Crystal  Space group  Method  Result
CaAu5In2  Immm  r2SCAN  ε_2 at 3 eV excluding the intraband (Drude) term 5.8; ε_2 at 5 eV excluding the intraband (Drude) term 4.0
Na2CuMnS4  C2  HSE06  calculated band gap E_g 0.16 eV
ScTi2Mo  P4/mmm  r2SCAN  volume per atom 18.5 Å^3/atom
C15H12ClF2N3O3  P-1  r2SCAN+rVV10  mean Bader basin volume V_Bader of C 8.1 Å³; mean Bader basin volume V_Bader of H 5.9 Å³; mean Bader basin volume V_Bader of O 15.4 Å³; mean Bader basin volume V_Bader of N 12.0 Å³; mean Bader basin volume V_Bader of Cl 28.2 Å³; mean Bader basin volume V_Bader of F 13.9 Å³
K3SmSi2O7  P6_3/mcm  r2SCAN  bulk-to-shear modulus ratio 2.08; longitudinal wave velocity 6.53 km/s; transverse sound velocity 3.54 km/s; mean acoustic wave velocity 3.95 km/s; θ_D 465 K; minimal lattice thermal conductivity (k_min) 1.2 W m-1 K-1
MnPd2Au6  C2/m  r2SCAN  total DOS at the Fermi energy calculated with SOC 0.29 per eV per atom
TiMoIr6  P4/mmm  r2SCAN  bulk modulus K 342 GPa
Pd2RhTe6  C2/m  r2SCAN+rVV10  average Pd Bader charge -0.17 e; average Rh Bader charge -0.20 e; average Te Bader charge 0.09 e
Mo5NiIr4  P4/mmm  r2SCAN  average Mo Bader charge 0.78 e; average Ni Bader charge -0.49 e; average Ir Bader charge -0.85 e
ScZrNi4Al2  P-6m2  r2SCAN  C11 227 GPa; C12 117 GPa; C13 102 GPa; C33 198 GPa; C44 51.3 GPa
Y2MnPt4Al3  P-4m2  r2SCAN  magnetic moment 0.00 Bohr magnetons per atom
SrAl2(P2O7)2  P-1  r2SCAN  number of electrons in occupied 3p states per Al atom 0.8; VBM-referenced center of mass of the occupied Al 3p partial DOS -5.46 eV; number of electrons in occupied 3p states per P atom 1.1; VBM-referenced center of mass of the occupied P 3p partial DOS -5.46 eV; number of electrons in occupied 2p states per O atom 5.1; VBM-referenced center of mass of the occupied O 2p partial DOS -2.97 eV
KCeTe2  R-3m  r2SCAN+rVV10 shifted to the HSE06 gap  n(0) 2.28; high-frequency dielectric constant 5.21; refractive index at 589 nm 2.43; long-wavelength birefringence 0.135; 589 nm birefringence 0.184; lowest photon energy with direct absorption coefficient α_dir ≥ 1 μm⁻¹ 2.97 eV
ScZr4Ni5Sn5  R3m  r2SCAN  orbital-resolved DOS at E_F for Sc 3d (eV⁻¹ per Sc atom) 0.91; orbital-resolved DOS at E_F for Zr 4d (eV⁻¹ per Zr atom) 0.41; orbital-resolved DOS at E_F for Ni 3d (eV⁻¹ per Ni atom) 0.15; orbital-resolved DOS at E_F for Sn 5s (eV⁻¹ per Sn atom) 0.005; orbital-resolved DOS at E_F for Sn 5p (eV⁻¹ per Sn atom) 0.19
La6RuRh  R-3  r2SCAN  number of electrons in occupied 4d states per Rh atom 8.3; occupied Rh 4d band center relative to the Fermi level -3.00 eV
CsAsCl6  C2/c  r2SCAN+rVV10  electron band mass 2.10 m₀